| Compound | System | Functional | Remark | Result |
|---|---|---|---|---|
| TiO₂(101) (anatase, clean surface) | ordered monolayer of the carboxylic acid C7H6O2 (R-COOH → RCOO* + H*, R = phenyl, H* on a surface anion), 5.17 molecules per nm², 2 per cell | optB88-vdW on rev-vdW-DF2 geometries | this kind of calculation missed its lab check; such changes were mostly too negative; protons moved, so the layer isn't quite the equation's product | change in work function on coating (the step in the vacuum level, with no band bending) -2.14 eV |
| bare monoclinic HfO2(-111) | ordered monolayer of the sulfonic acid C4H10O3S (R-SO3H → RSO3* + H*, R = butyl, H* on a surface anion), 4.58 molecules per nm², 2 per cell | r2SCAN+rVV10 on rev-vdW-DF2 geometries | this kind of calculation missed its lab check; such changes were mostly too negative | change in work function on coating (the step in the vacuum level, with no band bending) -1.06 eV |
| (111) face of bare rhodium | ordered monolayer of the thiol C18H38S (R-SH → RS* + ½ H2, R = octadecyl), 4.6 molecules per nm², 2 per cell | BEEF-vdW on rev-vdW-DF2 geometries | this kind of calculation missed its lab check; such changes were mostly too negative | change in work function on coating -1.54 eV |
| (001) face of bare monoclinic WO₃ | ordered monolayer of the carboxylic acid C12H24O2 (R-COOH → RCOO* + H*, R = undecyl, H* on a surface anion), 1.84 molecules per nm², 1 per cell | rev-vdW-DF2 | this kind of calculation missed its lab check; such changes were mostly too negative; protons moved, so the layer isn't quite the equation's product | change in work function on coating (the step in the vacuum level, with no band bending) -1.28 eV |
| (-111) face of bare monoclinic ZrO₂ | ordered monolayer of the alcohol C18H38O (R-OH → RO* + H*, R = octadecyl, H* on a surface anion), 2.25 molecules per nm², 1 per cell | rev-vdW-DF2 | this kind of calculation missed its lab check; such changes were mostly too negative | change in work function on coating (the step in the vacuum level, with no band bending) -0.55 eV |
| clean TiN(100) surface | ordered monolayer of the phosphonic acid C4H11O3P (R-PO(OH)2 → RPO3* + H2, R = butyl), 3.2 molecules per nm², 2 per cell | optB88-vdW on rev-vdW-DF2 geometries | this kind of calculation missed its lab check; such changes were mostly too negative; noisy by about 0.05 eV | change in work function on coating 0.88 eV |
| bare Cu(100) | ordered monolayer of the alkyne C10H18 (R-C≡CH → RCC* + ½ H2, R = octyl), 4.51 molecules per nm², 2 per cell | BEEF-vdW on rev-vdW-DF2 geometries | this kind of calculation missed its lab check; such changes were mostly too negative | change in work function on coating -1.63 eV |
| (0001) face of bare ruthenium | ordered monolayer of the phosphonic acid C4H11O3P (R-PO(OH)2 → RPO3* + H2, R = butyl), 3.17 molecules per nm², 1 per cell | r2SCAN+rVV10 on rev-vdW-DF2 geometries | this kind of calculation missed its lab check; such changes were mostly too negative | change in work function on coating -0.81 eV |
| (111) face of bare silver | ordered monolayer of the thiol C6H6S (R-SH → RS* + ½ H2, R = phenyl), 4.63 molecules per nm², 2 per cell | rev-vdW-DF2 | this kind of calculation missed its lab check; without the metal adatoms that real thiolates bind; such changes were mostly too negative | change in work function on coating -0.83 eV |
| (110) face of bare molybdenum | ordered monolayer of the carboxylic acid C13H23F3O2 (R-COOH → RCOO* + ½ H2, R = 12,12,12-trifluorododecyl), 4.77 molecules per nm², 1 per cell | optB88-vdW on rev-vdW-DF2 geometries | this kind of calculation missed its lab check; such changes were mostly too negative; noisy by about 0.05 eV; a carboxylate has bent over, and binds through its carbon too | change in work function on coating 0.61 eV |
| (110) face of bare tungsten | ordered monolayer of the sulfonic acid C10H5F17O3S (R-SO3H → RSO3* + ½ H2, R = 1H,1H,2H,2H-perfluorodecyl), 2.36 molecules per nm², 1 per cell | rev-vdW-DF2 | this kind of calculation missed its lab check; such changes were mostly too negative | change in work function on coating -1.74 eV |
| hydrogen-terminated silicon (111) surface with a single hydrogen atom on every outermost silicon atom | ordered monolayer of the alkene C10H20 (Si-H* + R-CH=CH2 → Si-CH2CH2R*, R = octyl), 3.91 molecules per nm², 2 per cell | rev-vdW-DF2 | this kind of calculation missed its lab check; such changes were mostly too negative | change in work function on coating (the step in the vacuum level, with no band bending) -0.74 eV |
| (111) face of bare gold | ordered monolayer of the carboxylic acid C19H38O2 (R-COOH → RCOO* + ½ H2, R = octadecyl), 4.58 molecules per nm², 1 per cell | r2SCAN+rVV10 on rev-vdW-DF2 geometries | this kind of calculation missed its lab check; such changes were mostly too negative; without the herringbone reconstruction | change in work function on coating -0.74 eV |
| (0001) face of bare cobalt | ordered monolayer of the amine C4H11N (R-NH2 → RNH2*, R = butyl), 3.81 molecules per nm², 1 per cell | rev-vdW-DF2 | this kind of calculation missed its lab check; such changes were mostly too negative | change in work function on coating -2.58 eV |
| (110) face of bare tantalum | ordered monolayer of the phosphonic acid C8H19O3P (R-PO(OH)2 → RPO3H* + ½ H2, R = octyl), 5.21 molecules per nm², 2 per cell | rev-vdW-DF2 | this kind of calculation missed its lab check; such changes were mostly too negative | change in work function on coating -2.63 eV |
| bare α-Al2O3(0001) | ordered monolayer of the phosphonic acid C6H7O3P (R-PO(OH)2 → RPO3H* + H*, R = phenyl, H* on a surface anion), 5.11 molecules per nm², 2 per cell | BEEF-vdW on rev-vdW-DF2 geometries | this kind of calculation missed its lab check; such changes were mostly too negative; protons moved, so the layer isn't quite the equation's product; includes a rearrangement of the surface | change in work function on coating (the step in the vacuum level, with no band bending) -0.46 eV |